First-principles data

compound & symmetry & theory & energy of mixing ΔE_mix (reference states: ZnGeP2 and ZnSiP2, both in space group P-4m2) [meV per atom] \\
\hline
Zn3SiGe2P6 & No. 5 & vdW-DF3-opt2 & 0.025 \\